{"formula": "beta-Nb2C", "case": "(11-20) surface, 10.8 Å thick film", "xc": "GAM", "work function [eV]": 3.33}
{"formula": "ZnFe5", "sg": "Cmmm", "case": "(010) surface, 11.8 Å thick film", "xc": "r²SCAN", "work function [eV]": 4.77}
{"formula": "IrZrBa", "sg": "P4/nmm", "case": "(100) surface, 14.0 Å thick film", "xc": "r²SCAN", "work function [eV]": 2.68}
{"formula": "TiHf2Se6", "case": "neutral missing titanium atom (v_Ti) in a sheet, 36-atom simulation cell", "xc": "PBEsol", "work function [eV]": 5.96}
{"formula": "SnCe", "sg": "P6_3/mmc", "case": "(10-10) surface, 3.8 Å thick film", "xc": "PBEsol", "work function [eV]": 3.88}
{"formula": "In2PtSc", "sg": "I4/mmm", "case": "(100) surface, 4.5 Å thick film", "xc": "LDA", "work function [eV]": 4.03}
{"formula": "Pt7Ag6", "sg": "R-3m", "case": "(10-11) surface, 9.0 Å film", "xc": "LDA", "work function [eV]": 4.81}
{"formula": "Ru4WTi5", "sg": "P4/mmm", "case": "(110) surface, 8.6 Å thick film", "xc": "r2SCAN+SOC", "work function [eV]": 4.63}
{"formula": "AlIn2Sr2", "sg": "C2/m", "case": "(001) surface, 10.5 Å thick film", "xc": "HSE06", "work function [eV]": 2.95}
{"formula": "Hf4SbAs2P", "sg": "P-6m2", "case": "(11-20) surface, 7.5 Å thick film", "xc": "r2SCAN+rVV10", "work function [eV]": 4.19}
{"formula": "Nb5S2", "sg": "I4/mmm", "case": "(110) surface, 9.5 Å thick film", "xc": "SCAN+rVV10", "work function [eV]": 4.18}
{"formula": "Mo2CrCN2", "sg": "P-6m2", "case": "(11-20) surface, 5.6 Å thick film", "xc": "BLYP", "work function [eV]": 4.00}
{"formula": "Zn2Ca2Sr", "sg": "I4/mmm", "case": "(100) surface, 7.4 Å thick film", "xc": "HSE06", "work function [eV]": 2.66}
{"formula": "AlAuNiZr", "case": "(10-10) thin film, with a thickness of about 11 Å", "xc": "HSE06", "work function [eV]": 3.75}
{"formula": "Cu8Au2Ge", "sg": "C2/m", "case": "(100) surface, 12.6 Å thick film", "xc": "r²SCAN", "work function [eV]": 4.84}
{"formula": "Au2Tm", "sg": "I4/mmm", "case": "(001) surface, 4.5 Å thick film", "xc": "PBEsol+SOC", "work function [eV]": 4.60}